Calculated properties

CCSD(T)//ωB97X-D3(BJ) predicts that the gas-phase dissociative electron attachment e⁻ + TaCl3(OH) → TaCl2(OH)⁻ (rearranged) + Cl (remark: not checked against measurements) has a thermochemical threshold energy at 0 K of 3.16 eV.